DFT results

With PET-OMat-S (machine-learned potential), we obtain for MnFeNi$_4$Pt$_2$ (P$\bar{4}$m2, #115) an energy of mixing from MnFeNi6 and MnFePt6 in the P4/mmm structure of -42.16 meV/atom.